{"compound": "W5PtC4", "space_group": "P-6m2", "method": "DFT (r2SCAN)", "bulk modulus [GPa]": 363}
{"compound": "MgZn₂O₃", "space_group": "Imm2", "method": "DFT (r2SCAN)", "bulk modulus [GPa]": 141}
{"compound": "InSn₄Sb₇", "space_group": "P3m1", "method": "r2SCAN+rVV10", "bulk modulus [GPa]": 42}
{"compound": "Ge₃Sb₄Se₉S₃", "space_group": "R3c", "method": "DFT (r2SCAN)", "bulk modulus [GPa]": 25}
{"compound": "Ta₂Zn₃Al₁₄Ge", "space_group": "P4/nmm", "method": "DFT (r2SCAN)", "bulk modulus [GPa]": 102}
{"compound": "RbPrZnS₃", "space_group": "Pnma", "method": "r2SCAN+rVV10", "bulk modulus [GPa]": 52}
{"compound": "BeWSiO₆", "space_group": "P312", "method": "DFT (r2SCAN)", "bulk modulus [GPa]": 284}
{"compound": "In2WN4", "space_group": "I-42d", "method": "r2SCAN+rVV10", "bulk modulus [GPa]": 141}
{"compound": "CuMg₃O₄", "space_group": "I4/mcm", "method": "r2SCAN+U", "bulk modulus [GPa]": 168}
{"compound": "PtSnS₄", "space_group": "P2/m", "method": "r2SCAN+rVV10", "bulk modulus [GPa]": 43}
{"compound": "iridium diphosphide (IrP₂)", "space_group": "C2/c", "method": "DFT (r2SCAN)", "bulk modulus [GPa]": 208}
{"compound": "AgCuHgGeSe₄", "space_group": "I4̄", "method": "r2SCAN+rVV10", "bulk modulus [GPa]": 61}
{"compound": "Ag₃IO₆", "space_group": "C2/m", "method": "DFT (r2SCAN)", "bulk modulus [GPa]": 80}
{"compound": "Cd₂Si₃Se₆S₂", "space_group": "P2", "method": "DFT (r2SCAN)", "bulk modulus [GPa]": 31}
{"compound": "Ni₂(SeO₃)Cl₂", "space_group": "Pnma", "method": "r2SCAN+U", "bulk modulus [GPa]": 70}
{"compound": "Li₆Cu₁₆Si₇", "space_group": "Fm3̄m", "method": "DFT (r2SCAN)", "bulk modulus [GPa]": 105}
{"compound": "LaGeAsO₆", "space_group": "P312", "method": "DFT (r2SCAN)", "bulk modulus [GPa]": 167}
{"compound": "NiPd4O5", "space_group": "P42/m", "method": "r2SCAN+U", "bulk modulus [GPa]": 174}
{"compound": "Os₅Al₃", "space_group": "P4/mmm", "method": "DFT (r2SCAN)", "bulk modulus [GPa]": 289}
{"compound": "Pd₄Cu₅", "space_group": "I4/mmm", "method": "DFT (r2SCAN)", "bulk modulus [GPa]": 172}
{"compound": "Zn₁₂GaAl₃Sb₈Te₁₀", "space_group": "P2₁", "method": "r2SCAN+rVV10", "bulk modulus [GPa]": 52}
{"compound": "La2Si2As2P3H", "space_group": "P21", "method": "DFT (r2SCAN)", "bulk modulus [GPa]": 63}
{"compound": "TiTa4Ge3", "space_group": "I4/mcm", "method": "DFT (r2SCAN)", "bulk modulus [GPa]": 203}
{"compound": "LiCu₂Si", "space_group": "Fm3̄m", "method": "DFT (r2SCAN)", "bulk modulus [GPa]": 117}